crystal  system  theory  remark  Zn 2p core-level shift (CLS) averaged over the 5 sites with 3 O as bonded neighbours and referenced to the mean Zn binding energy in the defect-free film [eV]  Zn 2p core-level shift (CLS) averaged over the 6 sites with 4 O as bonded neighbours and referenced to the mean Zn binding energy in the defect-free film [eV]
a-InGaZnO4 (cooling rate 270 K/ps)  metal atom (of those within 4 Å) whose 1s level changes most at an O vacancy (charge +2)  r2SCAN ΔSCF  not checked against measurements; a learned potential made the glass; without the cell's charged background, about 0.2 eV higher per unit of positive charge; most sites include a lasting rearrangement of the glass  0.57  0.41